According to HISS+SOC, the (010) surface of Ag2CdSiSeTe3 (Cm) (4.4 Å film) has a valence band maximum below the vacuum level of 5.88 eV. According to r²SCAN+D3(BJ)-ATM, a (010)-oriented surface of ordered Mg0.25Cd0.25Zn0.5Se (Cm) (4.1 Å film) has a valence band maximum below the vacuum level of 6.20 eV. At the HSE06 level, a (010)-oriented surface of HgCu2SiSSe3 (Cm) (8.0 Å film) shows a valence band maximum below the vacuum level of 6.31 eV. At the r2SCAN level, a (11-20)-oriented surface of Cd2RaAs2 (P-3m1) (9.1 Å film) shows a valence band maximum below the vacuum level of 3.82 eV. At the HISS level, a (100)-oriented surface of Li2RbF3 (Immm) (9.6 Å film) shows a valence band maximum below the vacuum level of 9.15 eV. At the optB88-vdW level, the (010) surface of GeS2 (Fdd2) (9.4 Å film) shows a valence band maximum below the vacuum level of 6.38 eV. At the vdW-DF-cx level, a (100)-oriented surface of yttrium indium oxide (YInO3) (Pnma) (5.8 Å film) shows a valence band maximum below the vacuum level of 5.75 eV. At the HSE06 level, a (110)-oriented surface of InSc2YN4 (Imma) (4.6 Å film) shows a valence band maximum below the vacuum level of 4.10 eV.